BaFe2OSe2 in Pmmn, transition: Néel | r2SCAN linear response | paramagnetic Curie temperature θp from linear-response theory -770 K | magnon bandwidth from linear-response theory 110 meV | spin-wave speed c from linear-response exchange parameters 41.3 km s⁻¹
cubic TcUK2O6 in Fm-3m, transition: Néel | r2SCAN linear response | paramagnetic Curie temperature θp from linear-response theory -266 K
tetragonal Re2Ti2SrBa3O12 in I-42d, transition: Néel | r2SCAN linear response | paramagnetic Curie temperature θp from linear-response theory -818 K
KFeSe2 in C2/c, transition: Néel | r2SCAN linear response | paramagnetic Curie temperature θp from linear-response theory -2045 K | magnon bandwidth from linear-response theory 216 meV | spin-wave speed c from linear-response exchange parameters 92.7 km s⁻¹
tetragonal CrBaAs in P4/nmm | r2SCAN linear response | paramagnetic Curie temperature θp from linear-response theory -641 K
hexagonal MnNi4O5 in P6_3/mmc | r2SCAN linear response | paramagnetic Curie temperature θp from linear-response theory -792 K
FeThI5Br in Cc, transition: Néel | r2SCAN linear response | paramagnetic Curie temperature θp from linear-response theory -5 K
rhombohedral MoLiO2 in R-3m, transition: Néel | r2SCAN linear response | paramagnetic Curie temperature θp from linear-response theory -2173 K